InGaZnO4 in the amorphous phase, O atom (bonded to 1 In, 1 Ga and 2 Zn; 3.17 Å from the defect) at interstitial H (charge -1; as a hydroxyl; nearest metals Zn at 2.4 Å, In at 2.6 Å, In at 2.6 Å, Zn at 2.8 Å and In at 3.2 Å); r2SCAN meta-GGA (remark: not checked against measurements; a learned potential made the glass; it may ionize in a larger cell; metals trap two of the electrons, and in HSE06 such forms are almost never as stable as charge +1; includes a lasting rearrangement of the glass; without the cell's charged background, about 0.2 eV higher per unit of positive charge; with the core hole its sign may differ); initial-state O 1s core-level binding energy shift relative to the O average in the defect-free film 0.17 eV; initial-state ΔBE(O 1s) vs. the same atom without the defect 0.00 eV
a-In–Ga–Zn–O with cation ratio In:Ga:Zn = 1:1:2, O atom (bonded to 1 In and 3 Zn; 3.68 Å from the defect) at an O vacancy (charge +2; the missing O was bonded to 1 In, 1 Ga and 2 Zn; nearest metals Zn at 1.8 Å, In at 2.3 Å, Zn at 2.5 Å, Zn at 3.0 Å and Ga at 3.1 Å); r2SCAN meta-GGA (remark: not checked against measurements; a learned potential made the glass; includes a lasting rearrangement of the glass; without the cell's charged background, about 0.2 eV higher per unit of positive charge; with the core hole its sign may differ); initial-state O 1s core-level binding energy shift relative to the O average in the defect-free film -0.27 eV; initial-state ΔBE(O 1s) vs. the same atom without the defect -0.07 eV